Relaxed structures from a DFT study of C on Si's site near the interface of SiO2 on Si3N4

They can include metastable forms and reference structures, such as a clean host or a free molecule. Learned potentials proposed many of the starting structures, and made any amorphous part.

A periodic cell (CH11N81O75Si96, charge +1, net moment 1 μB), relaxed in r2SCAN:
264
Lattice="11.3 0 0 0 11.3 0 0.0291 0.0511 25.4063" pbc="T T T"
O 8.483 8.824 0.005
O 6.369 10.21 0.163
O 9.008 5.918 0.327
N 1.909 6.525 0.333
Si 6.938 8.698 0.275
Si 3.225 9.803 0.289
N 10.784 7.848 0.414
O 10.509 10.601 0.359
Si 9.547 2.197 0.631
O 11.023 2.838 0.821
O 5.04 6.012 0.786
Si 1.069 1.889 0.922
N 4.217 8.468 0.856
N 1.696 9.311 0.865
Si 6.131 4.836 1.035
N 3.782 11.209 1.062
O 2.491 2.601 1.19
Si 3.39 3.919 1.182
N 8.283 3.11 1.272
Si 5.516 10.979 1.269
Si 10.013 6.617 1.38
N 6.232 1.129 1.558
N 5.009 3.569 1.556
N 9.206 0.854 1.842
N 6.646 8.032 1.849
N 11.215 5.491 1.937
Si 10.593 11.139 1.925
Si 1.506 6.127 1.98
Si 7.734 1.631 2.088
N 0.681 0.886 2.223
N 2.699 4.956 2.307
N 7.102 5.312 2.39
Si 5.069 8.517 2.426
Si 5.454 2.246 2.634
Si 1.314 9.216 2.569
Si 8.028 3.925 2.776
N 5.225 10.162 2.808
Si 7.401 6.945 2.946
N 9.164 7.103 2.871
N 10.987 9.764 2.859
Si 3.743 11.086 2.858
N 1.49 7.548 3.046
H 10.28 9.044 2.97
N 6.997 2.629 3.377
Si 10.989 4.597 3.41
N 4.231 1.37 3.546
H 3.557 7.091 3.495
N 2.398 10.203 3.491
N 0.911 3.419 3.68
N 9.495 3.841 3.699
N 4.422 7.562 3.704
Si 0.717 1.695 3.822
Si 2.403 4.254 3.848
H 9.727 1.852 4.082
N 10.473 1.275 4.435
Si 9.669 6.709 4.517
N 11.177 5.983 4.59
N 6.838 7.383 4.573
N 2.443 5.689 4.707
Si 1.348 6.92 4.724
N 1.962 1.145 4.904
N 3.438 3.542 4.997
Si 3.521 1.881 5.103
N 8.445 5.546 5.081
Si 1.905 10.716 5.098
H 7.379 2.485 5.205
Si 5.256 7.223 5.17
Si 9.036 4.01 5.436
N 0.339 10.397 5.657
Si 10.292 0.298 5.774
N 9.29 7.763 5.833
N 8.066 2.7 5.935
Si 7.803 6.835 5.915
Si 3.317 5.008 5.963
N 4.881 5.673 6.012
N 1.855 7.7 6.205
N 3.092 10.135 6.218
N 8.931 10.667 6.262
H 10.875 4.972 6.355
H 5.57 10.675 6.381
N 10.185 4.283 6.63
N 5.082 8.278 6.565
N 4.193 1.529 6.659
Si 3.368 8.521 6.801
Si 9.312 9.07 6.89
Si 4.305 11.124 6.951
N 10.753 0.844 7.299
N 2.277 5.17 7.36
Si 5.807 5.262 7.428
N 7.023 6.541 7.389
Si 0.372 10.629 7.37
Si 7.482 2.474 7.539
N 6.077 3.534 7.632
Si 1.826 6.793 7.746
N 7.717 9.145 7.741
Si 7.999 10.884 7.749
N 6.811 0.856 7.904
Si 6.349 8.124 7.866
N 10.775 9.276 7.942
N 1.648 0.196 8.136
Si 4.688 2.544 8.08
Si 10.265 3.781 8.231
N 0.6 3.148 8.252
N 3.174 7.681 8.32
Si 0.546 1.484 8.406
N 8.941 2.698 8.489
Si 1.967 4.056 8.625
N 4.233 10.833 8.677
N 4.912 5.535 8.84
N 3.279 3.082 8.87
N 0.584 6.946 8.942
Si 5.679 0.359 9.231
N 8.893 11.159 9.188
Si 0.244 8.602 9.307
Si 4.307 7.007 9.446
Si 2.61 10.956 9.43
N 5.631 8.134 9.469
Si 9.416 1.459 9.594
N 10.23 4.843 9.576
H 5.274 4.97 9.601
N 5.112 1.851 9.696
N 1.703 9.539 9.868
N 11.103 1.266 9.967
H 9.365 4.844 10.099
N 1.715 4.821 10.158
Si 0.249 5.728 10.206
N 6.482 10.636 10.293
Si 3.582 2.289 10.414
N 2.43 0.983 10.66
Si 8.067 11.169 10.682
N 10.906 8.684 10.896
Si 5.879 9.13 10.852
N 8.448 1.573 10.986
N 3.868 6.486 11.035
H 8.8 7.045 11.038
Si 0.66 0.858 11.378
Si 2.93 5.012 11.354
Si 1.182 9.207 11.471
N 3.68 3.469 11.708
N 11.168 6.245 11.838
Si 9.973 7.536 11.773
O 7.054 8.732 11.936
N 4.473 9.17 11.911
N 8.717 10.749 12.239
Si 3.771 7.632 12.324
N 0.96 10.674 12.28
N 2.04 8.003 12.402
Si 9.091 1.166 12.501
N 10.795 1.595 12.6
O 2.231 5.401 12.781
O 5.617 4.733 12.945
Si 1.153 6.604 12.94
Si 7.45 9.929 13.015
N 6.1 11.056 13.036
Si 4.538 3.529 13.259
N 9.615 8.154 13.33
Si 4.617 10.244 13.316
H 10.192 8.965 13.535
O 3.273 11.134 13.523
O 5.416 2.231 13.589
O 8.053 1.63 13.685
N 4.659 7.046 13.762
Si 1.712 10.747 13.808
Si 6.011 5.952 13.936
O 7.462 6.738 13.924
Si 6.517 1.139 13.963
Si 0.126 1.886 14.142
O 1.21 3.075 14.199
O 0.838 6.874 14.521
Si 8.421 7.933 14.54
O 0.923 0.562 14.635
O 3.615 3.733 14.624
O 1.535 9.42 14.684
N 7.575 9.435 14.667
N 4.847 9.542 14.899
O 10.268 2.187 15.208
Si 4.521 7.914 15.255
Si 2.262 3.281 15.43
O 6.175 5.152 15.352
O 6.394 0.528 15.479
Si 1.536 8.014 15.464
Si 6.28 10.188 15.639
O 3.053 7.617 15.848
O 9.143 7.755 15.975
O 2.438 1.865 16.265
O 5.639 7.401 16.346
O 1.545 4.352 16.473
Si 6.334 5.968 16.737
Si 10.244 1.991 16.805
O 10.536 5.788 16.875
O 0.818 8.24 16.888
O 8.74 1.567 17.152
Si 9.318 6.779 17.249
O 0.084 0.951 17.272
O 7.839 6.09 17.339
O 6.118 9.967 17.251
Si 1.692 0.897 17.391
Si 0.237 4.646 17.429
O 1.983 10.575 17.509
O 10.591 3.355 17.567
O 5.488 5.15 17.81
Si 1.224 9.249 18.104
Si 7.964 1.787 18.541
O 4.662 2.821 18.479
O 7.273 3.253 18.634
Si 5.806 10.781 18.622
O 6.822 0.702 18.705
O 9.675 7.5 18.676
O 11.103 9.705 18.747
O 4.36 0.184 18.814
O 2.237 1.589 18.762
Si 5.805 3.926 18.8
O 0.649 5.041 18.935
Si 3.794 1.658 19.198
O 2.088 8.376 19.204
Si 9.981 8.847 19.541
O 9.052 1.465 19.69
O 8.562 9.585 19.754
O 6.016 9.823 19.924
O 5.749 4.623 20.259
O 3.804 6.508 20.261
Si 0.725 4.958 20.541
Si 2.487 7.449 20.49
O 3.852 2.088 20.762
Si 7.361 9.83 20.825
O 1.793 3.795 20.891
O 1.282 6.439 20.963
O 10.594 8.754 21.061
Si 8.926 0.979 21.224
Si 4.81 5.582 21.155
O 10.622 4.535 21.307
O 7.635 11.306 21.487
O 10.208 0.075 21.627
Si 3.102 3.22 21.636
O 2.895 8.454 21.718
O 8.855 2.413 21.995
O 7.28 8.682 21.973
O 3.984 4.511 22.066
O 5.709 6.539 22.09
Si 10.835 9.975 22.125
O 1.121 10.293 22.342
Si 9.989 3.5 22.418
O 11.193 2.497 22.857
Si 6.822 7.406 22.867
Si 2.203 9.244 22.929
O 2.655 2.406 22.96
O 8.095 6.468 23.245
O 10.161 9.478 23.511
Si 1.247 2.523 23.701
O 9.345 4.282 23.697
O 1.297 8.182 23.771
O 3.237 9.857 24.044
O 3.598 6.714 24.201
O 1.131 4.072 24.277
Si 8.347 5.349 24.402
N 6.178 7.872 24.401
H 9.366 1.736 24.686
O 1.226 1.346 24.825
O 6.914 4.789 24.976
C 2.858 5.99 25.007
O 3.198 4.745 25.102
Si 10.011 9.285 25.096
Si 4.822 7.322 25.215
Si 1.113 8.07 25.349

A periodic cell (CH11N81O75Si96, charge +2), relaxed in r2SCAN:
264
Lattice="11.3 0 0 0 11.3 0 0.0291 0.0511 25.4063" pbc="T T T"
O 8.509 8.81 0.04
O 6.396 10.208 0.168
O 9.005 5.902 0.338
N 1.935 6.508 0.318
Si 6.959 8.694 0.272
Si 3.228 9.8 0.273
N 10.802 7.833 0.411
O 10.523 10.584 0.35
Si 9.57 2.196 0.635
O 5.071 6.048 0.814
N 4.237 8.476 0.849
Si 1.072 1.922 0.91
N 1.707 9.291 0.855
O 11.007 2.857 0.955
Si 6.127 4.84 1.027
N 3.787 11.2 1.059
O 2.521 2.564 1.239
N 8.274 3.082 1.247
Si 3.392 3.897 1.163
Si 5.519 10.969 1.256
Si 10.029 6.603 1.361
N 6.225 1.121 1.549
N 5.015 3.571 1.561
N 9.214 0.837 1.85
N 11.229 5.497 1.939
N 6.667 8.039 1.865
Si 10.613 11.127 1.9
Si 1.527 6.114 1.951
Si 7.734 1.605 2.065
N 0.688 0.887 2.221
N 2.71 4.943 2.299
N 7.109 5.296 2.395
Si 5.078 8.514 2.411
Si 1.324 9.203 2.549
Si 5.459 2.243 2.622
Si 8.028 3.898 2.735
N 5.228 10.157 2.808
Si 3.748 11.083 2.844
Si 7.419 6.928 2.921
N 9.175 7.073 2.889
H 10.293 9.036 2.931
N 11 9.76 2.858
N 1.511 7.538 3.035
N 7.01 2.61 3.368
Si 10.999 4.596 3.389
N 4.24 1.362 3.547
H 3.59 7.064 3.477
N 2.404 10.196 3.484
N 0.916 3.426 3.696
N 9.488 3.862 3.677
N 4.446 7.549 3.701
Si 0.723 1.699 3.803
Si 2.415 4.251 3.833
H 9.701 1.674 3.929
N 10.48 1.311 4.453
Si 9.698 6.715 4.526
N 11.196 5.977 4.602
N 6.865 7.291 4.592
N 2.464 5.687 4.702
Si 1.366 6.917 4.697
N 1.96 1.145 4.905
N 3.441 3.535 5
Si 3.526 1.872 5.088
Si 1.907 10.717 5.074
H 7.374 2.454 5.184
N 8.525 5.527 5.205
Si 5.262 7.175 5.158
Si 9.058 3.931 5.392
N 0.344 10.393 5.654
Si 10.299 0.297 5.756
N 9.294 7.778 5.839
N 8.053 2.673 5.926
Si 3.315 4.992 5.957
N 4.881 5.661 6.029
Si 7.831 6.831 5.96
N 1.862 7.699 6.193
N 3.093 10.139 6.213
H 10.949 4.867 6.278
N 8.936 10.678 6.269
H 5.569 10.639 6.415
N 10.244 4.199 6.581
N 5.082 8.242 6.562
N 4.2 1.522 6.657
Si 3.358 8.527 6.779
Si 9.32 9.084 6.893
Si 4.3 11.123 6.959
N 10.765 0.855 7.278
N 2.269 5.173 7.354
Si 5.809 5.257 7.447
N 7.026 6.541 7.419
Si 0.385 10.633 7.357
Si 7.469 2.473 7.53
N 6.07 3.532 7.634
Si 1.82 6.8 7.729
N 7.721 9.151 7.743
Si 7.999 10.891 7.751
N 6.811 0.856 7.912
Si 6.361 8.123 7.89
N 10.774 9.297 7.947
N 1.645 0.201 8.143
Si 4.677 2.539 8.076
Si 10.241 3.798 8.229
N 0.575 3.164 8.264
N 3.176 7.693 8.312
Si 0.538 1.482 8.402
N 8.927 2.715 8.483
Si 1.968 4.075 8.629
N 4.228 10.835 8.684
N 4.901 5.539 8.848
N 3.262 3.079 8.863
N 0.585 6.959 8.928
Si 5.672 0.362 9.241
N 8.893 11.18 9.193
Si 0.243 8.611 9.306
Si 2.612 10.967 9.438
N 10.206 4.886 9.543
Si 4.305 7.012 9.457
N 5.628 8.14 9.476
Si 9.4 1.486 9.605
H 5.242 4.964 9.612
N 5.1 1.856 9.693
N 1.71 9.536 9.862
N 11.097 1.287 9.96
H 9.341 4.898 10.065
N 1.698 4.827 10.155
Si 0.239 5.749 10.198
N 6.484 10.639 10.288
Si 3.575 2.299 10.42
N 2.418 0.995 10.659
Si 8.06 11.18 10.698
N 10.909 8.693 10.892
Si 5.876 9.138 10.867
N 8.439 1.587 10.992
N 3.85 6.491 11.034
H 8.791 7.07 11.024
Si 0.652 0.869 11.391
Si 2.917 5.015 11.362
Si 1.185 9.208 11.477
N 3.669 3.477 11.706
N 11.156 6.262 11.824
Si 9.957 7.554 11.776
O 7.058 8.743 11.936
N 4.466 9.174 11.908
N 8.713 10.762 12.245
Si 3.769 7.635 12.332
N 0.964 10.681 12.27
N 2.035 8.002 12.394
Si 9.086 1.18 12.514
N 10.793 1.609 12.597
O 2.208 5.402 12.779
O 5.602 4.739 12.938
Si 1.139 6.61 12.944
Si 7.447 9.935 13.028
N 6.096 11.06 13.03
Si 4.529 3.536 13.271
N 9.6 8.166 13.329
Si 4.615 10.248 13.322
O 3.269 11.139 13.514
O 5.405 2.232 13.576
H 10.203 8.95 13.565
O 8.04 1.641 13.686
N 4.651 7.049 13.758
Si 1.711 10.753 13.813
Si 6.007 5.952 13.937
O 7.452 6.747 13.909
Si 6.505 1.144 13.967
Si 0.121 1.899 14.151
O 1.208 3.082 14.199
O 0.818 6.888 14.514
Si 8.408 7.932 14.549
O 0.912 0.564 14.624
O 3.604 3.74 14.624
O 1.532 9.417 14.666
N 7.561 9.437 14.675
N 4.842 9.539 14.895
O 10.255 2.187 15.204
O 6.175 5.15 15.346
Si 4.511 7.91 15.261
Si 2.253 3.287 15.444
O 6.378 0.529 15.476
Si 1.523 8.019 15.471
Si 6.265 10.192 15.66
O 3.04 7.613 15.837
O 9.137 7.752 15.971
O 2.426 1.868 16.264
O 5.633 7.393 16.338
O 1.538 4.364 16.472
Si 6.327 5.957 16.743
Si 10.233 1.994 16.809
O 10.529 5.791 16.865
O 0.807 8.255 16.885
O 8.728 1.573 17.147
O 0.077 0.954 17.26
O 7.832 6.091 17.334
Si 9.313 6.777 17.253
O 6.077 9.97 17.26
Si 1.684 0.904 17.404
Si 0.229 4.654 17.437
O 1.979 10.582 17.504
O 10.589 3.359 17.561
O 5.475 5.132 17.801
Si 1.221 9.258 18.111
Si 7.953 1.785 18.541
O 4.646 2.821 18.514
O 7.261 3.249 18.632
Si 5.784 10.786 18.643
O 6.81 0.698 18.688
O 9.67 7.506 18.67
O 11.099 9.711 18.747
O 2.222 1.597 18.77
Si 5.795 3.923 18.814
O 4.341 0.188 18.851
O 0.634 5.058 18.936
Si 3.772 1.663 19.24
O 2.095 8.383 19.193
Si 9.975 8.852 19.54
O 9.043 1.457 19.683
O 8.555 9.588 19.747
O 6.011 9.82 19.932
O 5.756 4.639 20.26
O 3.809 6.516 20.26
Si 0.717 4.977 20.547
Si 2.492 7.456 20.483
O 3.816 2.087 20.801
Si 7.361 9.836 20.826
O 1.796 3.826 20.885
O 1.279 6.462 20.956
O 10.589 8.752 21.056
Si 8.921 0.986 21.224
Si 4.808 5.587 21.16
O 10.612 4.562 21.31
O 7.626 11.313 21.483
O 10.192 0.066 21.625
Si 3.074 3.236 21.673
O 2.905 8.469 21.705
O 8.851 2.421 21.987
O 7.294 8.685 21.975
O 3.985 4.522 22.072
O 5.715 6.545 22.095
Si 10.83 9.975 22.117
O 1.114 10.291 22.338
Si 10.007 3.494 22.413
O 11.212 2.487 22.793
Si 6.838 7.405 22.859
Si 2.205 9.25 22.914
O 2.611 2.465 23.005
O 8.108 6.468 23.25
O 10.157 9.46 23.504
O 9.337 4.26 23.701
Si 1.193 2.616 23.758
O 1.307 8.177 23.756
O 3.241 9.855 24.036
O 3.623 6.721 24.191
Si 8.355 5.336 24.393
N 6.202 7.873 24.403
O 1.089 4.013 24.515
H 9.461 1.727 24.687
O 1.157 1.353 24.834
O 6.915 4.79 24.979
C 2.898 5.975 24.997
O 3.297 4.761 25.11
Si 10.027 9.268 25.084
Si 4.839 7.325 25.202
Si 1.131 8.044 25.328

A periodic cell (CH11N81O75Si96), relaxed in r2SCAN:
264
Lattice="11.3 0 0 0 11.3 0 0.0291 0.0511 25.4063" pbc="T T T"
O 8.491 8.807 0.001
O 6.387 10.216 0.167
O 9.011 5.899 0.326
N 1.931 6.51 0.33
Si 6.945 8.698 0.273
Si 3.222 9.804 0.282
N 10.793 7.835 0.409
O 10.505 10.587 0.357
Si 9.58 2.239 0.673
O 5.075 6.053 0.815
Si 1.051 1.957 0.919
N 4.229 8.48 0.851
N 1.7 9.293 0.856
O 11.001 2.903 1.026
Si 6.132 4.845 1.038
N 3.784 11.206 1.058
O 2.514 2.577 1.241
Si 3.389 3.904 1.178
N 8.265 3.108 1.272
Si 5.517 10.979 1.264
Si 10.022 6.602 1.367
N 6.228 1.13 1.555
N 5.014 3.577 1.569
N 9.211 0.854 1.848
N 11.222 5.502 1.95
N 6.661 8.046 1.857
Si 10.61 11.145 1.909
Si 1.518 6.115 1.964
Si 7.736 1.624 2.078
N 0.696 0.887 2.212
N 2.704 4.948 2.311
N 7.105 5.311 2.4
Si 5.075 8.521 2.417
Si 5.457 2.25 2.632
Si 1.317 9.208 2.557
Si 8.023 3.919 2.776
N 5.226 10.165 2.808
Si 3.742 11.087 2.848
Si 7.409 6.946 2.94
N 9.17 7.096 2.869
H 10.286 9.045 2.94
N 10.995 9.768 2.855
N 1.501 7.543 3.044
N 7 2.618 3.383
Si 10.994 4.585 3.398
N 4.236 1.366 3.549
H 3.556 7.109 3.489
N 2.402 10.196 3.488
N 0.916 3.418 3.701
N 9.495 3.84 3.697
N 4.428 7.566 3.7
Si 0.724 1.688 3.802
Si 2.407 4.251 3.845
H 9.726 1.817 4.046
N 10.482 1.281 4.441
Si 9.676 6.703 4.51
N 11.181 5.976 4.597
N 6.844 7.379 4.575
N 2.449 5.686 4.71
Si 1.35 6.915 4.712
N 1.963 1.14 4.903
N 3.442 3.539 5.001
Si 3.522 1.876 5.094
N 8.454 5.54 5.093
Si 1.908 10.712 5.085
H 7.387 2.478 5.194
Si 5.261 7.221 5.161
Si 9.045 4 5.426
N 0.343 10.394 5.659
Si 10.299 0.298 5.768
N 9.294 7.761 5.831
N 8.068 2.696 5.933
Si 7.809 6.831 5.913
Si 3.321 5.003 5.959
N 4.884 5.672 6.013
N 1.858 7.696 6.202
N 3.09 10.132 6.219
H 10.89 4.949 6.335
N 8.936 10.668 6.262
H 5.571 10.672 6.388
N 10.197 4.265 6.621
N 5.084 8.274 6.564
N 4.192 1.526 6.661
Si 3.368 8.517 6.794
Si 9.315 9.069 6.882
Si 4.301 11.122 6.949
N 10.754 0.84 7.301
N 2.283 5.168 7.362
Si 5.811 5.262 7.424
N 7.028 6.54 7.391
Si 0.376 10.627 7.366
Si 7.484 2.473 7.532
N 6.079 3.532 7.634
Si 1.829 6.791 7.738
N 7.72 9.145 7.74
Si 8.003 10.883 7.745
N 6.814 0.854 7.905
Si 6.351 8.123 7.858
N 10.776 9.276 7.943
N 1.649 0.194 8.139
Si 4.689 2.541 8.075
Si 10.269 3.778 8.223
N 0.604 3.144 8.258
N 3.175 7.681 8.319
Si 0.547 1.48 8.405
N 8.942 2.698 8.489
Si 1.97 4.055 8.623
N 4.235 10.831 8.678
N 4.916 5.534 8.839
N 3.282 3.082 8.872
N 0.589 6.946 8.942
Si 5.681 0.358 9.227
N 8.894 11.158 9.189
Si 0.247 8.601 9.304
Si 4.308 7.005 9.44
Si 2.613 10.954 9.43
N 5.633 8.133 9.466
Si 9.417 1.458 9.592
N 10.233 4.841 9.57
H 5.279 4.969 9.599
N 5.113 1.849 9.696
N 1.706 9.537 9.869
N 11.103 1.264 9.969
H 9.364 4.852 10.084
N 1.715 4.819 10.159
Si 0.251 5.728 10.201
N 6.482 10.636 10.293
Si 3.584 2.287 10.412
N 2.432 0.981 10.662
Si 8.067 11.169 10.682
Si 5.879 9.129 10.847
N 10.908 8.682 10.894
N 8.451 1.572 10.986
N 3.869 6.483 11.032
H 8.801 7.045 11.035
Si 0.661 0.857 11.378
Si 2.931 5.01 11.352
Si 1.183 9.206 11.47
N 3.679 3.466 11.71
N 11.168 6.243 11.836
Si 9.974 7.536 11.77
O 7.053 8.732 11.935
N 4.473 9.167 11.907
N 8.714 10.747 12.241
Si 3.771 7.629 12.319
N 0.96 10.672 12.28
N 2.041 8.001 12.4
Si 9.092 1.164 12.502
N 10.795 1.593 12.603
O 2.232 5.401 12.78
O 5.614 4.728 12.944
Si 1.153 6.603 12.938
Si 7.447 9.927 13.015
N 6.097 11.054 13.034
Si 4.533 3.526 13.262
N 9.61 8.152 13.327
Si 4.616 10.239 13.312
H 10.189 8.96 13.536
O 3.273 11.132 13.52
O 5.414 2.229 13.59
O 8.05 1.628 13.684
N 4.658 7.042 13.758
Si 1.712 10.745 13.808
Si 6.009 5.947 13.934
O 7.46 6.734 13.917
Si 6.514 1.135 13.963
Si 0.126 1.887 14.146
O 1.209 3.076 14.202
O 0.835 6.876 14.517
Si 8.416 7.93 14.539
O 0.925 0.561 14.633
O 3.611 3.729 14.627
O 1.537 9.418 14.681
N 7.568 9.432 14.668
N 4.843 9.535 14.893
O 10.269 2.186 15.21
O 6.175 5.146 15.348
Si 4.519 7.907 15.252
Si 2.257 3.283 15.44
O 6.389 0.523 15.476
Si 1.534 8.012 15.466
Si 6.269 10.184 15.645
O 3.051 7.609 15.841
O 9.136 7.748 15.972
O 2.428 1.867 16.271
O 5.637 7.391 16.34
O 1.545 4.361 16.473
Si 6.328 5.955 16.74
Si 10.243 1.993 16.811
O 10.527 5.779 16.86
O 0.82 8.24 16.888
O 8.733 1.586 17.144
Si 9.315 6.772 17.248
O 0.078 0.945 17.268
O 7.834 6.083 17.334
O 6.083 9.966 17.251
Si 1.687 0.898 17.405
Si 0.238 4.654 17.44
O 1.979 10.574 17.51
O 10.605 3.353 17.57
O 5.48 5.132 17.802
Si 1.225 9.245 18.113
Si 7.957 1.785 18.54
O 4.647 2.819 18.505
O 7.26 3.247 18.637
Si 5.788 10.784 18.631
O 6.814 0.698 18.673
O 9.672 7.495 18.668
O 11.1 9.695 18.746
O 4.348 0.191 18.841
O 2.225 1.589 18.772
Si 5.793 3.921 18.817
O 0.636 5.072 18.935
Si 3.775 1.664 19.243
O 2.101 8.379 19.2
Si 9.975 8.839 19.544
O 9.048 1.444 19.674
O 8.552 9.572 19.742
O 6.013 9.821 19.921
O 5.751 4.636 20.261
O 3.805 6.506 20.268
Si 2.492 7.45 20.497
Si 0.719 4.971 20.553
O 3.828 2.09 20.797
Si 7.36 9.83 20.824
O 1.818 3.831 20.851
O 1.273 6.463 20.957
O 10.584 8.739 21.059
Si 8.927 0.985 21.223
Si 4.801 5.573 21.173
O 10.609 4.558 21.293
O 7.625 11.311 21.47
O 10.186 0.045 21.605
Si 3.06 3.218 21.689
O 2.908 8.464 21.713
O 8.844 2.421 21.97
O 7.279 8.682 21.969
O 3.987 4.504 22.078
O 5.712 6.54 22.091
Si 10.831 9.966 22.122
O 1.117 10.277 22.321
Si 10.02 3.484 22.415
O 11.211 2.454 22.734
Si 6.825 7.406 22.871
Si 2.203 9.245 22.925
O 2.575 2.432 22.985
O 8.099 6.477 23.254
O 10.162 9.464 23.507
O 9.303 4.256 23.669
Si 1.159 2.727 23.752
O 1.302 8.178 23.762
O 3.236 9.859 24.039
O 3.608 6.717 24.194
O 1.019 4.138 24.38
Si 8.352 5.334 24.392
N 6.178 7.883 24.398
H 9.49 1.789 24.714
O 1.109 1.441 24.83
O 6.91 4.797 24.979
C 2.88 5.963 25.002
O 3.306 4.765 25.13
Si 10.019 9.27 25.093
Si 4.821 7.324 25.208
Si 1.125 8.039 25.337
